Calculated properties

free-standing (112) slab of tetragonal (P42/nmc) Hf₀.₅Zr₀.₅O₂ with 8 cation layers, Miller indices referred to a 3.6 × 3.6 × 5.2 Å cell, alternating Hf and Zr planes, 2 H₂O adsorbed per 37 Å² cell on each surface by one-shot HSE06 on r2SCAN+rVV10 orbitals and geometries (remark: the same calculation in r2SCAN+rVV10 missed its lab check; it may have no barrier to the lower form; rough, as the bare film leaves this phase; only metastable) → E_ads per H₂O on the clean slab (negative if exothermic) -1.373 eV
alpha-quartz SiO2 (P3221), C on O's site next to interstitial K, charge -1, C1 symmetry, atom: the defect's C, with 3 Si as neighbours by r2SCAN → highest single-atom vibrational wavenumber with all other atoms frozen 1033 cm⁻¹, ν̃_E (intermediate-stiffness axis, all other atoms fixed) 942 cm⁻¹, lowest vibrational wavenumber from the single-atom partial Hessian (all other atoms frozen) 399 cm⁻¹
surface reaction SiHCl₃_ad → SiCl₃_ad + H_ad on Si-terminated CoSi₂(111) in the presence of 9.0 coadsorbed Cl per nm², lateral cell area: 1.12 nm² by r2SCAN+rVV10//rev-vdW-DF2 (remark: the same calculation in rev-vdW-DF2 missed its lab check on clean surfaces' barriers; the surface itself rearranges; the barrier may be too high, as the path starts above the reactants' lowest state; the layer rearranges into a higher form than its reference, and a lower one may exist; may include a further rebuilding of the surface) → E_a from the adsorbed reactant 2.89 eV
otherwise H-terminated Si(001)-(2×1), reaction SiH3CH3(g) → SiH3* + CH3* (dissociative adsorption) at neighbouring atoms of two dimers in one row (bare Ge and bare Ge), lateral cell area of 2.36 nm² by rev-vdW-DF2//r2SCAN+rVV10 (remark: not checked against measurements) → adsorption energy of the reactant before it reacts (negative values mean binding) -0.56 eV, E(product) − E(separated reactants) -1.80 eV
the reaction Mo(CO)* → Mo* + CO* on Si-terminated Mo5Si3(110) by r2SCAN+rVV10//rev-vdW-DF2 (remark: the same calculation in rev-vdW-DF2 missed its lab check) → E_a from the adsorbed reactant 1.61 eV
Ge-H bond scission by HF in GeH(GeH₃)₂-H (a Ge model cluster) in water, microsolvated by 2 additional H2O, c(etchant) = 1 mol/L, direct path without an adduct by PBE0-D3(BJ)/SMD//B3LYP-D4 (remark: this method missed its lab check) → free energy of the pre-reaction complex with respect to the isolated reactants at 25 °C 23.7 kJ mol⁻¹, Gibbs free energy of activation for Ge–F bond formation, Ge–H bond cleavage and H transfer at 25 °C relative to the separated reactants 147.2 kJ mol⁻¹, ΔG_PC relative to isolated reactants (T = 25 °C) 27.9 kJ mol⁻¹
the reaction MoO2Cl2* + Si* → MoO2Cl* + SiCl* on Mo(110) precovered with 10.7 Si per nm², 1.12 nm² cell by rev-vdW-DF2 (remark: the surface itself rearranges) → Mo-Cl bond length in the transition state (breaking bond) 2.61 Å, Cl-Si bond length in the transition state (forming bond) 2.55 Å, modulus of the imaginary harmonic frequency of the transition structure on a rigid slab 98 cm⁻¹, Bader charge on the adsorbate in the transition state (net) -1.14 e, zero-point energy contribution to the forward activation barrier -0.02 eV
NiSi (Pnma), Ni vacancy by PBEsol (remark: the same calculation in r2SCAN missed its lab check on diffusion in compounds; a lower path may exist) → migration energy along a 2.49 eV, activation energy for diffusion along a (formation + migration), stoichiometric crystal at 300 °C 3.80 eV, activation energy for migration along [010] 2.02 eV, Q_b (formation plus migration), stoichiometric composition at 300 °C 3.33 eV, E_m along c 2.49 eV, E_a of diffusion along [001], formation energy included, stoichiometric material at 300 °C 3.80 eV